Q: What does one-shot HSE06 on r²SCAN+rVV10 orbitals and geometries give for an isolated slab with 8 metal-atom layers built from bulk P21/c HfO$_2$ in the (101) orientation (with 2 H2O taken up on each face per 41 Å² cell) (remark: not checked against measurements; sensitive to the arrangement of H)?
A: The IE shift vs. bare film (from bulk E$_v$, avg. of both faces) is 0.79 eV.

Q: What does one-shot HSE06 on r²SCAN+rVV10 orbitals and geometries give for a free-standing (101) film of 6 cation layers cut from polar orthorhombic (Pca21) ZrO2 (polar axis c, with 3 H2O taken up on each face and 1 × (H⁺ taken off on the positive face and H⁺ added on the negative face) per 37 Å² cell) (remark: not checked against measurements; sensitive to the arrangement of H)?
A: The IE shift vs. bare film (from bulk E$_v$, avg. of both faces) is -0.47 eV.

Q: What does one-shot HSE06 on r²SCAN+rVV10 orbitals and geometries give for an isolated slab with 6 metal-atom layers built from bulk P21/c Hf$_{0.5}$Zr$_{0.5}$O$_2$ in the (010) orientation (Hf and Zr in alternate planes, with 1 × (O replaced by NH) on each face per 27 Å² cell) (remark: not checked against measurements; sensitive to the arrangement of H)?
A: The IE shift vs. bare film (from bulk E$_v$, avg. of both faces) is -1.12 eV.

Q: What does one-shot HSE06 on r²SCAN+rVV10 orbitals and geometries give for a (100)-cut slab of θ-Al$_2$O$_3$ (C2/m) with 6 cationic layers and vacuum on both sides (indexed on a 11.8 × 2.9 × 5.6 Å cell, 2×1 cell, with 3 HF taken up on each face per 33 Å² cell) (remark: not checked against measurements; some molecules are loosely bound and turn easily; sensitive to the arrangement of H)?
A: The IE shift vs. bare film (from bulk E$_v$, avg. of both faces) is 1.02 eV.